Calculated properties

r2SCAN+rVV10 predicts that chlorine trifluoride in Pnma, No. 62 has a density of 2.78 g/cm³, an energy above competing phases of -63 meV/atom and a cohesive energy of 1.73 eV/atom. Experimentally, ClF3 (Pnma) has a density of 2.53 g/cm³ (solid, 153 K).
Boltzmann equation in r2SCAN+rVV10 predicts that Ge3SiTe6 in P1, No. 1 has a share of the lattice thermal conductivity that is tunnelling between modes at 300 K by the Boltzmann equation in r2SCAN of 13.00 %, a ratio of the best direction's lattice thermal conductivity to the worst's at 300 K by the Boltzmann equation in r2SCAN of 2.22, a lattice thermal conductivity in its worst direction at 300 K by the Boltzmann equation in r2SCAN of 0.38 W/(m K), a mean width of the phonons, as a share of their frequency, at 300 K by the Boltzmann equation in r2SCAN of 1.80 % and a mean lattice thermal conductivity at 300 K by the Boltzmann equation in r2SCAN of 0.63 W/(m K).
r²SCAN predicts that the (110) facet of zinc gallate in P4_122, No. 91 has a surface energy of 1.23 J/m².
r²SCAN gives LaFeC2 in Amm2, No. 38 a magnetic moment of 0.00 μB per atom.
strained cells' levels (r2SCAN, without spin-orbit coupling) predicts that LaAsSe in Pnma (temperature: 600, bands: hse06, carriers: electrons, doping: 19) has an electrons' deformation potential of 3.1 eV.
Boltzmann equation in r2SCAN gives delafossite CuRhO2 in R-3m, No. 166 (temperature: 300) a mean lattice thermal conductivity in r2SCAN at 300 K of 79.5 W/(m K), a lattice thermal conductivity in its worst direction at 300 K by the Boltzmann equation in r2SCAN of 77.26 W/(m K), a ratio of the best direction's lattice thermal conductivity to the worst's at 300 K by the Boltzmann equation in r2SCAN of 1.04, a mean width of the phonons, as a share of their frequency, at 300 K by the Boltzmann equation in r2SCAN of 0.52 % and a share of the lattice thermal conductivity that is tunnelling between modes at 300 K by the Boltzmann equation in r2SCAN of 0.10 %.
r²SCAN predicts that the (010) surface of Hf2ZrB4 in Immm has a work function of 3.80 eV.
r2SCANh gives ZnAl2SnN4 in I-4, No. 82 a volume of 11.7 Å³ per atom.